First-principles data

crystal  space group  case  theory  remark  result
Ba atom inserted into amorphous InGaZnO4  -  q = +2, E_F = E_g/2 above the VBM, average of the lowest-energy sites of all cells  r²SCAN+rVV10 on r²SCAN geometries  not checked against measurements; a learned potential made the glass  solution energy (against bulk Ba) -6.04 eV; solution energy (against a free Ba atom) -8.24 eV
a shorted capacitor of wurtzite Al0.67Sc0.33N (0001) between Ti-ended TiN(111) electrodes  -  8 cation planes thick, ordered alloy with zigzag chains of the rarer cation, at -1% biaxial strain, rock-salt TiN strained to fit the film, abrupt single-domain model, at the interface that the polarization points toward  r²SCAN+rVV10  not checked against measurements; the electrode is strained by up to 6.5%  distance from the film's outermost cations to the electrode's first plane 2.62 Å; buckling of the electrode's first plane 0.21 Å; Bader charge of the nearer half of the electrode -0.29 e/nm²; mean Bader charge of the film's outermost N -2.23 e; greatest height of the film's N beyond its outermost cations -0.54 Å
monoclinic HfZrO4  Pc, #7  Hf-site W, total spin moment of 1 μB in the -5 charge state and 0 μB in the -6 charge state  HISS  one charge is never the lowest (negative U); the same atoms are lower as another defect; an unsure charge correction; the host itself traps this carrier about as well; this method missed its lab check  transition level above valence band (-5/-6) 6.36 eV; transition level below conduction band (-5/-6) 0.14 eV
orthorhombic CaPdSn  Pnma, #62  structure optimized with r2SCAN, axes chosen so that c > a > b  LAK  -  ballistic conductance per area (across the (111) plane) 0.388 ×10¹⁵ S/m²
S in-diffusion saddle point for the Al termination of RuAl(100)  -  1.4 × 10¹⁴ S atoms/cm², between the preferred subsurface site in the top 2.15 Å and the preferred site 2.15–4.3 Å deep  rev-vdW-DF2  the saddle leads to a state with a displaced host atom  height of S above the clean surface's top atoms -2.87 Å; distance from S to the nearest Al 2.16 Å; distance from S to the nearest Ru 2.17 Å; Bader charge of S -0.94 e
F interstitial in amorphous In-Ga-Zn-O (In:Ga:Zn = 3:1:1)  -  q = -1, fluoride, d(F–In) = 2.23 Å, 2.35 Å, 2.52 Å  DFT (r2SCAN)  a learned potential made the glass  highest harmonic wavenumber of the defect's atoms, with the host held 314 cm-1; Bader charge of that F -0.82 e
CNH(a) → NH(a) + C(a) on the cobalt (0001) surface  -  -  RPBE//rev-vdW-DF2  -  activation barrier from the adsorbed reactant 1.57 eV
Mo(110)-supported Mo4 cluster  -  most stable cluster geometry obtained, surface reaction not included  r²SCAN+rVV10  this method missed its lab check  binding energy per atom against isolated adatoms (positive if bound) 0.41 eV; energy to detach one atom as an isolated adatom 0.82 eV; energy per atom relative to the bulk metal 0.73 eV; binding energy per atom against free atoms (positive if bound) 5.26 eV; energy to split into adsorbed clusters of 2 and 2 atoms 0.87 eV
reaction of the NH2O⁻ anion with Si(OSiH3)2F–OSiH3 (model compound for SiO2) that cleaves the Si–O linkage in water  -  extra explicit waters: 3, etchant: 1 M, mechanism: associative  r²SCAN-D4/SMD//B3LYP-D4  this method missed its lab check  Gibbs energy of the product complex relative to the separated reactants (25 °C) -26.3 kJ/mol
B in place of one Si atom 0.3 Å below the Si-terminated C49-TiSi2(021) surface  -  axes a < c < b, B relaxes off the site  rev-vdW-DF2  this method missed its lab check on pure metals; the real surface would probably be partly covered by its own adatoms  substitution energy (B taken from gaseous BH3 minus 3/2 H2, Si returned to solid Si) 0.20 eV; segregation energy (from the like site 5.1 Å deep, negative if this site is favored) -0.04 eV
Al on N's site in a stack of amorphous HfO2 between TiN(111) electrodes with 5.2 more O per nm²  -  in the electrode's outer plane at interface 1, at a site bonded to 6 Ti, 8.6×10¹³ per cm²  LAK  one site in one model; the defect moves or rebonds away from this site; includes a wider rearrangement of the stack; only its sign was checked against measurements  shift of the electron barrier (positive if the effective work function rises) 0.38 eV
zinc-blende SiGe  -  Co interstitial, ordered alloy, total magnetic moment 2 μB for q = +1 and 3 μB for q = 0  DFT (r2SCAN)  such energies were too low in their lab check  vertical emission energy if radiative (electron capture at charge +1) 0.08 eV; vertical photoionization energy (electron release from charge 0) 0.11 eV; vertical emission energy if radiative (hole capture at charge 0) 0.67 eV; vertical photoionization energy (hole release from charge +1) 0.69 eV